bare TiN(100), ordered monolayer of the thiol C11H25NS (R-SH → RS* + ½ H2, R = 11-aminoundecyl); optB88-vdW on rev-vdW-DF2 geometries (remark: not checked against measurements; a small difference, which magnifies errors); ΔE per added molecule (3.20 → 3.74 molecules/nm², ΔE < 0 favorable) -2.2 eV; ΔE per added molecule (3.74 → 4.48 molecules/nm², ΔE < 0 favorable) -3.0 eV
bare WC(0001), ending in W, ordered monolayer of the thiol C10H5F17S (R-SH → RS* + ½ H2, R = 1H,1H,2H,2H-perfluorodecyl); rev-vdW-DF2 (remark: not checked against measurements; a small difference, which magnifies errors); ΔE per added molecule (2.28 → 2.73 molecules/nm², ΔE < 0 favorable) -3.1 eV; ΔE per added molecule (2.73 → 3.42 molecules/nm², ΔE < 0 favorable) -2.9 eV
bare RuO2(110), ordered monolayer of the thiol C18H38S (R-SH → RS* + H*, R = octadecyl, H* on a surface anion); r²SCAN+rVV10 on rev-vdW-DF2 geometries (remark: not checked against measurements; r2SCAN+rVV10's magnetism here may be an artefact; a small difference, which magnifies errors; at one density or more, without spin, though the layer may be magnetic); ΔE per added molecule (2.55 → 3.40 molecules/nm², ΔE < 0 favorable) -2.9 eV; ΔE per added molecule (3.40 → 5.10 molecules/nm², ΔE < 0 favorable) -2.7 eV
clean h-La₂O₃(0001) surface, ordered monolayer of the carboxylic acid C13H26O2 (R-COOH → RCOO* + H*, R = dodecyl, H* on a surface anion); optB88-vdW on rev-vdW-DF2 geometries (remark: not checked against measurements; a small difference, which magnifies errors; at one density or more, includes a rearrangement of the surface); ΔE per added molecule (2.99 → 3.74 molecules/nm², ΔE < 0 favorable) -3.9 eV; ΔE per added molecule (3.74 → 4.99 molecules/nm², ΔE < 0 favorable) -1.8 eV
clean TiO₂ anatase (101), ordered monolayer of the carboxylic acid C13H23F3O2 (R-COOH → RCOO* + H*, R = 12,12,12-trifluorododecyl, H* on a surface anion); rev-vdW-DF2 (remark: not checked against measurements; a small difference, which magnifies errors; at one density or more, protons moved, so the layer isn't quite the equation's product); ΔE per added molecule (3.45 → 3.88 molecules/nm², ΔE < 0 favorable) -2.0 eV
bare m-ZrO₂(001) surface, ordered monolayer of the carboxylic acid C19H38O2 (R-COOH → RCOO* + H*, R = octadecyl, H* on a surface anion); BEEF-vdW on rev-vdW-DF2 geometries (remark: not checked against measurements; the surface may rebuild to a lower form; a small difference, which magnifies errors; at one density or more, includes a rearrangement of the surface); ΔE per added molecule (2.48 → 3.73 molecules/nm², ΔE < 0 favorable) -2.6 eV
bare wurtzite ZnO(10-10), ordered monolayer of the sulfonic acid C8H18O3S (R-SO3H → RSO3* + H*, R = octyl, H* on a surface anion); optB88-vdW on rev-vdW-DF2 geometries (remark: not checked against measurements; a small difference, which magnifies errors); ΔE per added molecule (2.39 → 2.98 molecules/nm², ΔE < 0 favorable) -4.3 eV; ΔE per added molecule (2.98 → 3.98 molecules/nm², ΔE < 0 favorable) -2.9 eV
Ta(110) (clean surface), ordered monolayer of the carboxylic acid C7H5F9O2 (R-COOH → RCOO* + ½ H2, R = 1H,1H,2H,2H-perfluorohexyl); rev-vdW-DF2 (remark: not checked against measurements; a small difference, which magnifies errors; at one density or more, a carboxylate has bent over, and binds through its carbon too); ΔE per added molecule (2.61 → 3.26 molecules/nm², ΔE < 0 favorable) -5.0 eV; ΔE per added molecule (3.26 → 3.72 molecules/nm², ΔE < 0 favorable) -2.4 eV
adsorbate-free RuAl(110), ordered monolayer of the phosphonic acid C11H26NO3P (R-PO(OH)2 → RPO3H* + ½ H2, R = 11-aminoundecyl); r²SCAN+rVV10 on rev-vdW-DF2 geometries (remark: not checked against measurements; r2SCAN+rVV10's magnetism here may be an artefact; a small difference, which magnifies errors); ΔE per added molecule (3.19 → 3.99 molecules/nm², ΔE < 0 favorable) -2.5 eV
hydroxylated α-Al2O3(0001), with 15.3 bridging OH per nm², ordered monolayer of the silanetriol C11H27NO3Si (O-H* + R-Si(OH)3 → O-Si(OH)2R* + H2O, R = 11-aminoundecyl); BEEF-vdW on rev-vdW-DF2 geometries (remark: not checked against measurements; the silanes aren't cross-linked; a small difference, which magnifies errors); ΔE per added molecule (3.41 → 5.11 molecules/nm², ΔE < 0 favorable) 0.5 eV
Al(111) (clean surface), ordered monolayer of the carboxylic acid C13H26O2 (R-COOH → RCOO* + ½ H2, R = dodecyl); rev-vdW-DF2 (remark: not checked against measurements; a thicker slab binds a little more weakly; a small difference, which magnifies errors); ΔE per added molecule (3.63 → 4.15 molecules/nm², ΔE < 0 favorable) -2.7 eV; ΔE per added molecule (4.15 → 4.84 molecules/nm², ΔE < 0 favorable) -2.5 eV
Ir(111) (clean surface), ordered monolayer of the phosphonic acid C6H2F5O3P (R-PO(OH)2 → RPO3H* + ½ H2, R = pentafluorophenyl); BEEF-vdW on rev-vdW-DF2 geometries (remark: not checked against measurements; a thicker slab probably binds a little more strongly; a small difference, which magnifies errors); ΔE per added molecule (2.62 → 3.14 molecules/nm², ΔE < 0 favorable) -1.2 eV; ΔE per added molecule (3.14 → 3.93 molecules/nm², ΔE < 0 favorable) -1.8 eV
Ni(111) (clean surface), ordered monolayer of the alkyne C20H38 (R-C≡CH → RCC* + ½ H2, R = octadecyl); rev-vdW-DF2 (remark: not checked against measurements; a small difference, which magnifies errors); ΔE per added molecule (3.85 → 4.81 molecules/nm², ΔE < 0 favorable) -2.9 eV; ΔE per added molecule (4.81 → 5.50 molecules/nm², ΔE < 0 favorable) -3.4 eV
pristine (001) surface of β-Mo₂N, ordered monolayer of the carboxylic acid C13H26O2 (R-COOH → RCOO* + ½ H2, R = dodecyl); BEEF-vdW on rev-vdW-DF2 geometries (remark: not checked against measurements; r2SCAN+rVV10's magnetism here may be an artefact; the uncoated surface has a lower, rebuilt form; a small difference, which magnifies errors); ΔE per added molecule (3.69 → 5.54 molecules/nm², ΔE < 0 favorable) -2.3 eV
adsorbate-free GaN(101̄0), ordered monolayer of the thiol C12H10S (R-SH → RS* + H*, R = biphenyl-4-yl, H* on a surface anion); rev-vdW-DF2 (remark: not checked against measurements; a small difference, which magnifies errors); ΔE per added molecule (2.43 → 3.04 molecules/nm², ΔE < 0 favorable) -3.2 eV; ΔE per added molecule (3.04 → 4.06 molecules/nm², ΔE < 0 favorable) -3.2 eV
hydroxylated rutile SnO2(110), with 4.7 terminal OH and 4.7 bridging OH per nm², ordered monolayer of the silanetriol C10H7F17O3Si (O-H* + R-Si(OH)3 → O-Si(OH)2R* + H2O, R = 1H,1H,2H,2H-perfluorodecyl); r²SCAN+rVV10 on rev-vdW-DF2 geometries (remark: not checked against measurements; sensitive to the slab's thickness; the silanes aren't cross-linked; a small difference, which magnifies errors); ΔE per added molecule (2.33 → 3.11 molecules/nm², ΔE < 0 favorable) -1.3 eV